Computed values

According to DFT (PBEsol), the band of the O-H stretch of weakly hydrogen-bonded OH bonded to Si (3 modes per cell) at the reacting site after the step O-SiMe3* + WF6 → O-WF5* + SiMe3F (earlier: SiMe3(NMe2) binds at O-H and loses NMe2 as HNMe2) on α-cristobalite SiO2(101) with 4.9 single silanols per nm² (1.6 nm² cell) (remark: not checked against measurements; the product may have lower forms; rough, from few k-points) has an IR intensity per cell summed over both in-plane directions of 1200 km/mol.